According to DFT (r2SCAN), NaLiSb2Se4 (Pmm2) (-1% uniaxial strain along [001]) has a unit cell dimension a of 4.090 angstrom, a unit-cell parameter b of 5.703 angstrom, a lattice constant c of 8.449 angstrom, a density ρ of 4.966 g cm⁻³, an average distance from each atom to its closest neighbor of 2.767 angstrom and a min. Li–1NN distance of 2.690 angstrom.

At the DFT (PBE) level, Ge2 Ni1 Pt1 (Pmn21, no. 31) (+1% axial strain in the [001] direction) shows a unit cell dimension a of 3.638 angstrom, a unit-cell parameter b of 5.561 angstrom, a lattice constant c of 6.124 angstrom, a density ρ of 10.70 g cm⁻³, an average distance from each atom to its closest neighbor of 2.453 angstrom and a min. Ge–1NN distance of 2.439 angstrom.

At the DFT (PBE) level, CsKTeCl6 (F-43m) (+4.5% biaxial strain in the (111) plane) shows a unit cell dimension a of 10.79 angstrom, a density ρ of 2.714 g cm⁻³, an average distance from each atom to its closest neighbor of 2.791 angstrom, a min. Cs–1NN distance of 3.724 angstrom, a longest Cs bond length in the first coordination shell of 3.907 angstrom and a strain perpendicular to the (111) plane of -2.558 %.

At the DFT (PBEsol) level, Na1 Nb1 S3 (R3c, no. 161) shows a unit cell dimension a of 6.656 angstrom, a lattice constant c of 16.39 angstrom, a density ρ of 3.360 g cm⁻³ and an average distance from each atom to its closest neighbor of 2.391 angstrom.